With PBE, we obtain for PtSi in Pm3̄m (on the lattice of CoSi) a DOS within ~0.2 eV of EF of 0.214 states/eV per atom, a ⟨vF⟩ of 11.84 10⁵ m/s, an arithmetic mean of the Voigt and Reuss shear moduli of 74.96 GPa, a Hill-averaged Young's modulus of 217.0 GPa, a C11 of 688.9 GPa and a C12 of 683.3 GPa.
With PBE+D3, we obtain for RbNa3O2 in P6/mmm a theoretical bandgap of 0.0 eV.
With PBE, we obtain for BAlNSb in Pmm2 a mass per unit volume of 4.851 g cm⁻³, a mean nearest-neighbour distance of 1.902 Å, an a of 2.776 Å, a b of 3.810 Å, a c lattice constant of 5.617 Å and an average of the 2 shortest interatomic distances from the N site of 1.571 Å.
With LDA, we obtain for AlRuBi₂O₆ in Fm3̄m (remark: doubtful) a magnetization M of 0.0 Bohr magnetons per atom.
With PET-OMat-S (machine-learned potential), we obtain for wurtzite GaN (+4.5% shear strain between [1-100] and [0001]) an E(ε) − E(0) of 7.497 meV per atom and a stress in shear of 4.362 GPa.
Calculations on Ni₂CoSi₆ in Immm (+2% uniaxial strain along [100]) with GFN1-xTB (tight binding) yield an E(ε) − E(0) of 1.373 meV per atom and a uniaxial tensile stress (negative in compression) of 1.550 GPa.
With PBE, we obtain for an atomically thin sheet of GaBiSe₂Te (on the lattice of BiSbSe2Te) a work function Φ of 5.8 eV.
With LDA, we obtain for SnGe₅ in P2₁ a V/N of 21 A^3/atom.
With PBEsol, we obtain for Sc4GaN5 in R-3m (remark: doubtful: the gap is so narrow that the bands may be inverted) a hole conductivity effective mass (directional harmonic mean) of 0.625 mₑ.
With r2SCAN, we obtain for 2H-SiC in P63mc (-1.5% biaxial strain in the (0001) plane) an a of 3.029 Å, a c lattice constant of 5.062 Å, a mass per unit volume of 3.311 g cm⁻³, a mean nearest-neighbour distance of 1.862 Å, a minimum distance from C to its nearest neighbors of 1.862 Å and a largest C–ligand distance in the first coordination shell of 1.893 Å. Experiment gives unstrained SiC (α (2H), P63mc) a density of 3.18 g/cm³ (single crystal, whiskers). Experiment gives unstrained SiC (α, hexagonal, P63mc) a = 3.082, c = 5.039 Å.
Calculations on ZnSnSe₂ in R3̄m with PET-OMat-S (machine-learned potential) yield a C44 of 19.22 GPa, a polycrystalline Poisson's ratio ν (Hill average) of 0.368, a longitudinal sound speed in the polycrystalline material of 3.569 km/s, a polycrystalline shear wave velocity of 1.629 km/s and a Debye temperature ΘD from the average sound velocity of 191.0 K.
With PBEsol, we obtain for Al₂InAs₃ in C222 (-1.6% uniaxial strain along [010]) an a of 5.844 Å, a b of 17.14 Å, a c lattice constant of 5.842 Å, a mass per unit volume of 4.468 g cm⁻³, a mean nearest-neighbour distance of 2.487 Å and a minimum distance from Al to its nearest neighbors of 2.459 Å.